perovskite LiEuH3 was studied in r²SCAN, where its interband ε2 (0.5 eV) equals 4.6, its interband ε2 (0.75 eV) equals 5.7, its interband ε2 (1 eV) equals 5.4, its interband ε2 (1.25 eV) equals 3.5, its interband ε2 (1.5 eV) equals 2.2 and its interband ε2 (2 eV) equals 2.6. Within r²SCAN, tetragonal LaIrAuSn2 in No. 129 is found to have an interband ε2 (3 eV) of 10 and an interband ε2 (5 eV) of 7.4.